Calculated properties

WRhNi2 (P4/mmm) by DFT-PBEsol → density of states within about 0.2 eV of the Fermi energy 1.353 states/eV per atom, Fermi-surface average of vF 2.150 10⁵ m/s, Hill shear modulus 91.35 GPa, Young's modulus E in the Hill approximation 247.4 GPa, elastic tensor component C11 411.7 GPa, elastic tensor component C12 223.4 GPa
fcc W by GW (G₀W₀@PBEsol) → density of states within about 0.2 eV of the Fermi energy 1.289 states/eV per atom, Fermi-surface average of vF 4.624 10⁵ m/s
B19 TiPt, +1% biaxial strain in the (100) plane by DFT-PBEsol → density of states within about 0.2 eV of the Fermi energy 1.052 states/eV per atom, Fermi-surface average of vF 3.124 10⁵ m/s, elastic strain energy 3.069 meV atom⁻¹, average in-plane stress (σxx + σyy)/2 (tensile > 0) 3.392 GPa
europium bismuth antimonide (Eu₂BiSb₂) (Immm) by DFT-r2SCAN → density of states within about 0.2 eV of the Fermi energy 1.346 states/eV per atom, spin polarization near EF 77.58 %, largest on-site spin moment 6.472 Bohr magnetons
SrCa₃Ir₂Ag₂N₂ (Fmmm) by OFR2 → density of states within about 0.2 eV of the Fermi energy 0.417 states/eV per atom
hafnium nickel silicide (HfNiSi₃) (Cmmm) by r2SCAN+rVV10 → density of states within about 0.2 eV of the Fermi energy 0.189 states/eV per atom
tantalum palladium sulfide (Ta₂PdS₆) (C2/m), +1% biaxial strain in the (100) plane by vdW-DF-C09 → density of states within about 0.2 eV of the Fermi energy 0.127 states/eV per atom
Ti-Ga compound Ti₃Ga (I4/mmm), +2% biaxial strain in the (001) plane by DFT-PBEsol → density of states within about 0.2 eV of the Fermi energy 1.007 states/eV per atom, Fermi-surface average of vF 2.383 10⁵ m/s, elastic strain energy 7.504 meV atom⁻¹, average in-plane stress (σxx + σyy)/2 (tensile > 0) 3.955 GPa
Ca2Sn4BiSb3 (Pm), at 8 GPa by DFT-HSE06 (remark: doubtful) → density of states within about 0.2 eV of the Fermi energy 0.304 states/eV per atom
cesium calcium copper sulfide (Cs₂CaCu₂S₄) (C2/m) by r2SCAN+SOC → density of states within about 0.2 eV of the Fermi energy 0.746 states/eV per atom
Ti-Mo compound Ti₅Mo₃ (P4/mmm), -1.5% uniaxial strain along [001] by DFT-PBEsol → density of states within about 0.2 eV of the Fermi energy 1.569 states/eV per atom, elastic strain energy 1.061 meV atom⁻¹, uniaxial stress (tension positive) -1.565 GPa
Y-Pt-Ga compound Y₄Pt₃Ga (Pmm2), +2% biaxial strain in the (001) plane by MN15-L → density of states within about 0.2 eV of the Fermi energy 0.661 states/eV per atom